ωB97M-V//ωB97X-D3(BJ) run on gaseous Te(NCO), name: (isocyanato)tellurium (remark: not checked against measurements) finished: adiabatic ionization energy (AIE) = 8.74 eV
ωB97M-V/SMD//B3LYP-D4 with no outer waters run on aqueous [Co(NH3)(OH)(H2O)4]⁺, octahedral, quartet (remark: a structure keeps a stray imaginary mode) finished: IAO net charge q(Co) = 1.38 e, intrinsic atomic orbital charge on the ammonia ligand = 0.12 e, mean net charge per inner-sphere water molecule in the intrinsic atomic orbital basis = 0.07 e, q_IAO(OH ligand) = -0.79 e, max q_IAO(H) = 0.428 e, N_α − N_β on Co = 2.77
HSE06 ΔSCF on r²SCAN+rVV10 geometries run on monoclinic ZrO2 with a fluorinated (001) face carrying bridging fluorine at an areal density of 7.5 nm⁻², surface Zr atom (bonded to 4 O and 2 F; 1.1 Å below the surface's top heavy atom; one of 4 alike) (remark: its lab check passed, but had no case like this; its calibration, in a metal, may not carry over; less sure for a transition metal in a compound) finished: Zr 3d5/2 core ionization energy (vacuum-level reference, calibrated using one measured peak) = 188.02 eV
a collision-limit estimate on ωB97M(2)//PBE0-D3(BJ) run on the gas-phase reaction RhCl2 → RhCl + Cl (remark: not checked against measurements; spin-orbit coupling is treated only roughly) finished: upper bound on log10(k∞/s⁻¹) at 200 °C = -17.9, upper bound on log10(k∞/s⁻¹) at 300 °C = -11.9, upper bound on log10(k∞/s⁻¹) at 400 °C = -7.7
B2GP-PLYP-D3(BJ)//ωB97X-D3(BJ) run on gas-phase dissociative ionization e⁻ + nBuNH2 → NH2CH2CH2⁺ (rearranged) + C2H5 + 2 e⁻, parent molecule: butylamine (remark: this method's mean absolute error is over its lab check's limit) finished: thermochemical reaction threshold ΔE(0 K) = 8.83 eV
r²SCAN ΔSCF on r²SCAN+rVV10 geometries run on α-cristobalite SiO2(101) with 4.9 single silanols per nm², C atom (in C5H9N2, which has no bond to the surface; bonded to 3 H and N; one of 2 alike) of reacted 1,3-dimethylimidazol-2-ylidene (turned into C5H9N2 (with H from the slab, with no bond to the surface)), coverage 0.61 per nm² (remark: its lab check passed, but had no case like this; other products may be lower) finished: C 1s XPS binding energy referred to the vacuum level of the surface before adsorption and calibrated to a single measured peak = 292.46 eV
r²SCAN + dilute-defect thermodynamics run on Al2Ti (Cmmm, no. 65), Al content 0.2 at.% above stoichiometry, b axis longer than a (remark: this method missed its lab check on diffusion in compounds; a lower path may exist; uses lower magnetic states in which it wasn't relaxed) finished: effective activation energy of Ti vacancy diffusion along the c axis at 300 °C (formation + migration) = 4.08 eV, total effective activation energy along c for diffusion by vacancy pairs (divacancies) at 300 °C, formation plus migration = 4.47 eV
r²SCAN on r²SCAN+rVV10 geometries run on clean RuAl(110) surface, intact adsorbed WCl5, adsorbed at a surface density of 1.00 × 10¹⁴ per cm² (remark: at best metastable, as a reacted form is lower) finished: surface work function in the presence of the adsorbate = 5.66 eV